At the DFT-r2SCAN level, ScPt₂Zn (Pmmn) shows a magnitude of the Zn quadrupole coupling constant of 7.44 MHz and a maximum zinc nuclear quadrupole resonance (NQR) frequency of 2.15 MHz.

At the r²SCAN+rVV10 level, C10H11BrN3O3Re (P-1) shows a magnitude of the Br quadrupole coupling constant of 198 MHz and a maximum bromine nuclear quadrupole resonance (NQR) frequency of 100 MHz.

According to r²SCAN+rVV10, ZrBi2 (I4/mcm) has a magnitude of the Bi quadrupole coupling constant of 490 MHz and a maximum bismuth nuclear quadrupole resonance (NQR) frequency of 78.9 MHz.

According to DFT-r2SCAN, CrMn₂Fe₆ (C2/m) has a magnitude of the Mn quadrupole coupling constant of 14.1 MHz and a maximum manganese nuclear quadrupole resonance (NQR) frequency of 4.03 MHz.